Computed values

formula, case, theory, result
isolated Sr⁰–Zr⁰ atom pair, "lowest electronic state found, spin-unrestricted", scalar-relativistic r2SCAN, ⟨S²⟩ value at R = 0.3 Å 0.00; ⟨S²⟩ value at R = 0.35 Å 0.00; ⟨S²⟩ value at R = 0.4 Å 0.00; ⟨S²⟩ value at R = 0.45 Å 0.00; ⟨S²⟩ value at R = 0.5 Å 2.01; ⟨S²⟩ value at R = 0.6 Å 2.00
an isolated pair of neutral P and Ar atoms, "lowest electronic state found, spin-unrestricted", scalar-relativistic r2SCAN, ⟨S²⟩ value at R = 0.45 Å 0.75; ⟨S²⟩ value at R = 0.5 Å 0.75; ⟨S²⟩ value at R = 0.6 Å 0.75; ⟨S²⟩ value at R = 0.7 Å 0.75; ⟨S²⟩ value at R = 0.8 Å 3.76; ⟨S²⟩ value at R = 0.9 Å 3.77
isolated F⁰–Rb⁰ atom pair, "lowest electronic state found, spin-unrestricted", scalar-relativistic r2SCAN, ⟨S²⟩ value at R = 1 Å 0.00; ⟨S²⟩ value at R = 1.1 Å 0.00; ⟨S²⟩ value at R = 1.2 Å 0.00; ⟨S²⟩ value at R = 1.3 Å 0.00; ⟨S²⟩ value at R = 1.4 Å 0.00; ⟨S²⟩ value at R = 1.5 Å 0.00
an isolated pair of neutral Mg and Pd atoms, "lowest electronic state found, spin-unrestricted", scalar-relativistic r2SCAN, ⟨S²⟩ value at R = 1.8 Å 0.00; ⟨S²⟩ value at R = 2 Å 0.00; ⟨S²⟩ value at R = 2.2 Å 0.00
isolated Ag⁰–I⁰ atom pair, "lowest electronic state found, spin-unrestricted", scalar-relativistic r2SCAN, ⟨S²⟩ value at R = 2.4 Å 0.00
isolated P⁰–Re⁰ atom pair, "lowest electronic state found, spin-unrestricted", scalar-relativistic r2SCAN, ⟨S²⟩ value at R = 0.6 Å 0.00; ⟨S²⟩ value at R = 0.7 Å 2.01; ⟨S²⟩ value at R = 0.8 Å 2.01; ⟨S²⟩ value at R = 0.9 Å 0.00; ⟨S²⟩ value at R = 1 Å 0.00; ⟨S²⟩ value at R = 1.1 Å 0.00
isolated V⁰–Kr⁰ atom pair, "lowest electronic state found, spin-unrestricted", scalar-relativistic r2SCAN, ⟨S²⟩ value at R = 2 Å 8.75; ⟨S²⟩ value at R = 2.2 Å 8.75; ⟨S²⟩ value at R = 2.4 Å 8.75; ⟨S²⟩ value at R = 2.6 Å 8.75; ⟨S²⟩ value at R = 2.8 Å 8.75; ⟨S²⟩ value at R = 3 Å 8.75
isolated Cl⁰–Pd⁰ atom pair, "lowest electronic state found, spin-unrestricted", scalar-relativistic r2SCAN, ⟨S²⟩ value at R = 2 Å 0.75
isolated F⁰–W⁰ atom pair, "lowest electronic state found, spin-unrestricted", scalar-relativistic r2SCAN, ⟨S²⟩ value at R = 1.1 Å 0.76; ⟨S²⟩ value at R = 1.2 Å 0.76; ⟨S²⟩ value at R = 1.3 Å 0.77; ⟨S²⟩ value at R = 1.4 Å 0.78; ⟨S²⟩ value at R = 1.5 Å 3.78; ⟨S²⟩ value at R = 1.6 Å 8.76
isolated Zn⁰–Ir⁰ atom pair, "lowest electronic state found, spin-unrestricted", scalar-relativistic r2SCAN, ⟨S²⟩ value at R = 0.8 Å 0.76; ⟨S²⟩ value at R = 0.9 Å 0.77; ⟨S²⟩ value at R = 1 Å 0.77; ⟨S²⟩ value at R = 1.1 Å 0.77; ⟨S²⟩ value at R = 1.2 Å 0.76; ⟨S²⟩ value at R = 1.3 Å 0.76
isolated Li⁰–Ca⁰ atom pair, "lowest electronic state found, spin-unrestricted", scalar-relativistic r2SCAN, ⟨S²⟩ value at R = 2.2 Å 0.98; ⟨S²⟩ value at R = 2.4 Å 0.99; ⟨S²⟩ value at R = 2.6 Å 0.78; ⟨S²⟩ value at R = 2.8 Å 0.78; ⟨S²⟩ value at R = 3 Å 0.78
isolated Cl⁰–K⁰ atom pair, "lowest electronic state found, spin-unrestricted", scalar-relativistic r2SCAN, ⟨S²⟩ value at R = 1.6 Å 0.00; ⟨S²⟩ value at R = 1.8 Å 0.00; ⟨S²⟩ value at R = 2 Å 0.00; ⟨S²⟩ value at R = 2.2 Å 0.00
isolated Na⁰–S⁰ atom pair, "lowest electronic state found, spin-unrestricted", scalar-relativistic r2SCAN, ⟨S²⟩ value at R = 1.5 Å 0.76; ⟨S²⟩ value at R = 1.6 Å 0.76; ⟨S²⟩ value at R = 1.8 Å 0.76; ⟨S²⟩ value at R = 2 Å 0.76; ⟨S²⟩ value at R = 2.2 Å 0.76
isolated Ti⁰–Mn⁰ atom pair, "lowest electronic state found, spin-unrestricted", scalar-relativistic r2SCAN, ⟨S²⟩ value at R = 0.2 Å 3.76; ⟨S²⟩ value at R = 0.25 Å 0.76; ⟨S²⟩ value at R = 0.3 Å 0.77; ⟨S²⟩ value at R = 0.35 Å 0.77; ⟨S²⟩ value at R = 0.4 Å 3.75; ⟨S²⟩ value at R = 0.45 Å 3.75
isolated Mo⁰–Ag⁰ atom pair, "lowest electronic state found, spin-unrestricted", scalar-relativistic r2SCAN, ⟨S²⟩ value at R = 0.7 Å 3.79; ⟨S²⟩ value at R = 0.8 Å 8.76; ⟨S²⟩ value at R = 0.9 Å 3.79; ⟨S²⟩ value at R = 1 Å 3.78; ⟨S²⟩ value at R = 1.1 Å 3.77; ⟨S²⟩ value at R = 1.2 Å 3.77
isolated Be⁰–Sc⁰ atom pair, "lowest electronic state found, spin-unrestricted", scalar-relativistic r2SCAN, ⟨S²⟩ value at R = 0.3 Å 0.75; ⟨S²⟩ value at R = 0.35 Å 0.75; ⟨S²⟩ value at R = 0.4 Å 0.75; ⟨S²⟩ value at R = 0.45 Å 0.75; ⟨S²⟩ value at R = 0.5 Å 0.75; ⟨S²⟩ value at R = 0.6 Å 0.76